Simulation summary

| Crystal | Symmetry | Method | Calculated density [g/cm^3] | E_compound − E_competing phases [meV per atom] | DOS at the Fermi level [per eV per atom] |
|---|---|---|---|---|---|
| CoIn | P6/mmm | DFT (r2SCAN) | 8.15 | 20 | 0.52 |